Calculated properties

According to ωB97M-V//ωB97X-D3(BJ), gaseous TaF (name: tantalum monofluoride) has a Ta 5d contribution to the orbital occupied by the extra electron at the optimized anion geometry of 79 %, a F 2p contribution to the orbital occupied by the extra electron at the optimized anion geometry of 4 %, a fraction of the relaxed anion's excess-electron orbital outside the occupied free-atom shells of 17 % and a root-mean-square orbital radius r_rms of the excess electron (relaxed anion) of 1.7 Å.